We ran r²SCAN+rVV10 on C₇H₆Br₂N₄Zn (P2₁/c, no. 14) and found that its electron effective mass at 12° from c* is 10 m_e, its electron effective mass along b is 16 m_e and its electron effective mass at 12° from the a axis is 33 m_e.